compound	symmetry	case	theory	average outward displacement of the defect's nearest neighbors [Å]	greatest distance moved by any host atom [Å]
BaAl2B2O7	R32	neutral Ba-site vacancy (V(Ba)), simulation box of 48 atoms	PBEsol	0.123	0.133